Q: What does ωB97M-V/C-PCM//B3LYP-D4 give for the aqueous reaction with reactants H2O and Ge(OH)3(SnH3) and products Ge(OH)4 and SnH4 (purely implicit solvation in pure water, undissociated molecules at 1 M) (remark: checked against only a few measurements)?
A: The ΔG at 25 °C is -9.0 kJ/mol.

Q: What does LC-ωPBE-D3(BJ)/SMD//B3LYP-D4 give for the aqueous reaction H2O + [Si(O)(OH)2(OSiH3)]⁻ → SiH3(OH) + [Si(O)(OH)3]⁻ (undissociated molecules at 1 mol/L in pure water, no explicit solvent) (remark: checked against only a few measurements)?
A: The ΔG at 25 °C is 8.0 kJ/mol.

Q: What does r2SCAN-D4/SMD//B3LYP-D4 give for the aqueous reaction with reactants H2O2 and GeH(GeH3)3 and products H2O and Ge(OH)(GeH3)3 (purely implicit solvation in pure water, undissociated molecules at 1 M) (remark: checked against only a few measurements)?
A: The ΔG at 25 °C is -345.5 kJ/mol.

Q: What does DLPNO-CCSD(T)/CBS//B3LYP-D4 plus ωB97M-V/SMD solvation give for the aqueous reaction with reactants H2O2 and GeH(OH)2(SiH3) and products H2O and GeH(OH)2(OSiH3) (purely implicit solvation in pure water, undissociated molecules at 1 M) (remark: checked against only a few measurements)?
A: The ΔG at 25 °C is -464.0 kJ/mol.